{"compound": "O vacancy with one H inside, in amorphous InHfO (cation ratio In:Hf = 5:1)", "system": "site average", "method": "HISS", "remark": "a learned potential made the glass; not checked against measurements", "energy of reaction per H for incorporation of H from H2 gas into the vacancy, q = 0 before and +1 after filling, EF at CBM (negative = exothermic) [eV]": -0.09, "energy of reaction per H for incorporation of H from H2 gas into the vacancy, q = +2 before and +1 after filling, EF at CBM (negative = exothermic) [eV]": -0.55}
{"compound": "one H substituting for O in amorphous In-Sn-Zn oxide (In:Sn:Zn = 4:1:1)", "system": "site average", "method": "HSE06", "remark": "a learned potential made the glass; not checked against measurements", "energy of reaction per H for incorporation of H from H2 gas into the vacancy, q = 0 before and +1 after filling, EF at CBM (negative = exothermic) [eV]": -0.57, "energy of reaction per H for incorporation of H from H2 gas into the vacancy, q = +2 before and +1 after filling, EF at CBM (negative = exothermic) [eV]": 0.16}
{"compound": "O vacancy with one H inside, in amorphous InLaO (cation ratio In:La = 5:1)", "system": "site average", "method": "HSE06 (relaxed in HSE06)", "remark": "a learned potential made the glass; not checked against measurements", "energy of reaction per H for incorporation of H from H2 gas into the vacancy, q = 0 before and +1 after filling, EF at CBM (negative = exothermic) [eV]": -0.23, "energy of reaction per H for incorporation of H from H2 gas into the vacancy, q = +2 before and +1 after filling, EF at CBM (negative = exothermic) [eV]": -0.20}